Computed values

| compound | space group | theory | volume [Å³ per atom] |
|---|---|---|---|
| Cu2NiTi3(PO4)6 | P1 | r2SCAN+U | 12.0 |
| DyMgPd | P-62m | r2SCAN | 21.4 |
| Ti4C3Sb | P63/mmc | r2SCAN | 12.4 |
| La2I2Cl | R-3m | r2SCAN+rVV10 | 33.9 |
| ScTaRh2 | P4/mmm | r2SCAN | 16.1 |
| La2ZrZn | P4mm | r2SCAN | 27.2 |
| K3CeBi2Te6 | C2/m | r2SCAN+rVV10 | 36.9 |
| Rb2CuFeCl6 | Fm-3m | r2SCAN+U | 24.0 |